First-principles data

| compound | symmetry | case | functional | remark | result |
|---|---|---|---|---|---|
| La4NiPt | P21/m | - | r2SCAN meta-GGA | - | intraband plasma frequency 1.89 eV; root mean square (RMS) electron velocity on the Fermi surface 2.16 ×10⁵ m/s; interconnect figure of merit ρλ 33.7 ×10⁻¹⁶ Ω m²; minimum unscreened plasma frequency 1.63 eV; largest principal value of ωp 2.06 eV; resistivity × MFP along the best axis 30.0 ×10⁻¹⁶ Ω m² |
| Cr3Ni13 | Amm2 | - | r2SCAN meta-GGA | - | partial DOS of Cr 3d states at EF per eV and Cr atom 0.94; partial DOS of Ni 3d states at EF per eV and Ni atom 1.05 |
| MgGe0.25Si0.75As2 | I-42d | random alloy | HSE06 hybrid DFT | - | theoretical Eg bowing factor 0.01 eV |
| BaMnF6 | R-3m | - | r2SCAN + spin-orbit coupling | - | Mn orbital moment for magnetization along the c axis -0.015 μ_B |
| KCu2(SO4)2(OH)2 | C2/m | - | r2SCAN meta-GGA | - | H–O nearest-neighbor distance 0.97 Å; S–O nearest-neighbor distance 1.45 Å; Cu–O nearest-neighbor distance 1.86 Å; K–O nearest-neighbor distance 2.72 Å |
| Y2CoNi | P21/m | - | r2SCAN meta-GGA | - | mean spins by Hirshfeld partitioning (Co) 1.20 μB |
| CaAu2Ge2 | I4/mmm | - | r2SCAN meta-GGA | - | zz component of the Au electric-field-gradient tensor in its principal axis system -25.8 ×10²¹ V/m²; EFG asymmetry (Au) 0.00 |
| I-42d AgAlTe2(101) on R-3m Bi2GeTe4(0001) | - | - | r2SCAN+rVV10 with HSE06 band edges | this method missed its lab check | Ev(AgAlTe2) - Ev(Bi2GeTe4) -0.09 eV; Ec(AgAlTe2) - Ec(Bi2GeTe4) 1.76 eV |
| MgP2 | Cmce | - | HSE06 + spin-orbit coupling | - | intrinsic carrier concentration at 600 K 6.2e+13 per cm³ |
| BaCl2·H2O | Pnma | electrons | HSE06 + spin-orbit coupling | - | peak τ-scaled power factor σS²/τ at 300 K 3.1 ×10¹⁰ W/(m K² s); peak τ-scaled power factor σS²/τ at 600 K 9.9 ×10¹⁰ W/(m K² s); peak τ-scaled power factor σS²/τ at 900 K 19 ×10¹⁰ W/(m K² s) |
| BaMo3O10 | P21/c | Nb on Mo's site, site 4e at 0.33 0.65 0.63, in the growth that favours it most | r2SCAN with HSE06 band edges | further charges may be stable | defect formation energy at mid-gap 1.39 eV |
| V4FeRu3 | Pmmm | - | r2SCAN + spin-orbit coupling | - | m_orb(Fe) for M ∥ b 0.040 μ_B; iron orbital moment m_orb for S ∥ a 0.040 μ_B |
| V4InGaN2 | P-6m2 | - | r2SCAN + spin-orbit coupling | - | In orbital moment for magnetization along the c axis -0.003 μ_B; indium orbital moment m_orb for S ∥ a -0.001 μ_B |
| PdTeI2 | P-1 | hole carriers | HSE06 + spin-orbit coupling | - | peak τ-scaled power factor σS²/τ at 300 K 9.6 ×10¹⁰ W/(m K² s) |
| Cs6Br5 | C2/m | - | r2SCAN+rVV10 | - | heat of formation -1.82 eV atom⁻¹ |
| V2CrGe | P42/mmc | - | r2SCAN + spin-orbit coupling | - | magnetocrystalline anisotropy constant 0.057 MJ/m³; magnetic anisotropy energy (MAE) 0.019 meV per magnetic atom |